Calculated properties

Crystal & Symmetry & Theory & Bulk modulus B$_0$ [GPa] \\
\hline
orthorhombic YNiAl$_4$ & #63 & DFT-r2SCAN & 100 \\